Computed values

Formula; Case; Method; Remark; Nuclear quadrupole coupling constant C_Q of ²H [MHz]; Electric-field-gradient (EFG) asymmetry η
low-density amorphous InGaZnO4 (5.24 g/cm³); "H atom (of a hydroxyl; nearest O at 0.974 and 1.95 Å; its O has In at 2.12 Å (which has 6 O), In at 2.22 Å (5 O)) at interstitial H (charge -1; as a hydroxyl; nearest metals In at 2.4 Å, In at 2.5 Å, Zn at 2.6 Å, Zn at 2.8 Å and Ga at 3.1 Å)"; HSE06 on r2SCAN geometries; "such values missed their lab check, which had only other elements; a learned potential made the glass; metals trap two of the electrons, and in HSE06 such forms are almost never as stable as charge +1; includes a lasting rearrangement of the glass"; 0.272; 0.08